Simulation summary

- (10-12) hexagonal BaAl(BO<sub>3</sub>)F<sub>2</sub> surface [P-62c, #190], terminated by F (out of OF) over O (out of OF) and F, from the bulk band edges: HSE06 VBM depth below vacuum 8.8 eV
- (10-11) skutterudite Co<sub>2</sub>Ge<sub>3</sub>S<sub>3</sub> surface, terminated by GeS<sub>2</sub> over Ge, from the bulk band edges: r²SCAN VBM depth below vacuum 4.7 eV
- (001) monoclinic CaCuP<sub>2</sub>O<sub>7</sub> surface [P2<sub>1</sub>/c, #14], terminated by a half layer of O over P, O, O, a half layer of O and Cu, from the bulk band edges: r²SCAN VBM depth below vacuum 9.6 eV
- (100) cubic IrAs<sub>3</sub> surface [Im-3, #204], terminated by a half layer of As over As and Ir, from the bulk band edges: r²SCAN VBM depth below vacuum 4.6 eV
- (100) tetragonal Ba<sub>2</sub>CoGe<sub>2</sub>O<sub>7</sub> surface [P-42<sub>1</sub>m, #113], terminated by O over Ba, from the bulk band edges: r2SCAN+U VBM depth below vacuum 5.6 eV
- (112) tetragonal Sr<sub>2</sub>CuWO<sub>6</sub> surface [I4/m, #87], terminated by a half layer of O over O, from the bulk band edges: HSE06 VBM depth below vacuum 7.2 eV
- (100) orthorhombic Ca<sub>2</sub>BN<sub>2</sub>H surface [Pnma, #62], terminated by Ca over H, from the bulk band edges: HSE06 VBM depth below vacuum 4.0 eV
- Ba2CuF6 [I4/mmm], (102) surface, ending in half a plane of F over Ba, from the bulk band edges: r²SCAN VBM depth below vacuum 5.5 eV
- CrO2F2 [P21/c], (10-1) surface, ending in O over F, from the bulk band edges: HSE06 VBM depth below vacuum 10.1 eV
- BiAlO4 [Cmmm], (010) surface, ending in O over BiAlO2, from the bulk band edges: HSE06 VBM depth below vacuum 9.0 eV
- MoSbOF9 [P21/c], (10-1) surface, ending in O over F, F (out of SbF2), Mo, 2 F, F, F, F, F, O, SbF (out of SbF2), F, SbF2 and Mo, from the bulk band edges: HSE06 VBM depth below vacuum 10.9 eV
- GaMoO4 [I41md], (100) surface, ending in O over GaMoO2, from the bulk band edges: HSE06 VBM depth below vacuum 6.9 eV
- (210) cubic Ba<sub>2</sub>MgSeO<sub>6</sub> surface [Fm-3m, #225], terminated by a half layer of Ba<sub>2</sub>O<sub>2</sub> over O, from the bulk band edges: r²SCAN VBM depth below vacuum 4.8 eV
- Ag2CdZn3Ga2S8 [P1], (001) surface, ending in S over 2 Zn, from the bulk band edges: HSE06 VBM depth below vacuum 6.8 eV
- (110) orthorhombic Sr<sub>2</sub>GeSe<sub>2</sub>S<sub>2</sub> surface [Ama2, #40], terminated by Se over S, from the bulk band edges: HSE06 VBM depth below vacuum 6.8 eV
- (101) tetragonal RbReO<sub>4</sub> surface [I4<sub>1</sub>/a, #88], terminated by Rb over O, from the bulk band edges: HSE06 VBM depth below vacuum 7.6 eV